Cd2Al3GaS8 (C2)
functional: DFT-LDA
electron effective mass: 0.24 m0

AuAlS2 (P42/m)
functional: r2SCAN meta-GGA
electron effective mass: 0.57 m0

MgHCl (P63/mmc)
functional: DFT (PBEsol)
electron effective mass: 0.41 m0

BeAg2SiTe3S (P1)
functional: HSE06 hybrid DFT
remark: doubtful
electron effective mass: 0.20 m0

α-NiMoO4 (C2/m), +1.6% biaxial strain in the (100) plane
functional: HSE06 hybrid DFT
electron effective mass: 1.58 m0

HgRbNO3Cl2 (P63/mmc)
functional: optB88-vdW
electron effective mass: 1.44 m0

chalcopyrite BeGeN2
functional: r2SCAN meta-GGA
electron effective mass: 0.37 m0

C6H8As2 (P21/c), at 8 GPa
functional: HSE06+D3(BJ)
electron effective mass: 0.59 m0